Calculated properties

formula	symmetry	theory	computed E_gap [eV]	expt.
titanium orthosilicate	No. 160	HSE06+D3(BJ)	5.32	-
CdI2-type MgBr2	P-3m1	PBE+D3(BJ)	4.38	band gap 8.2 eV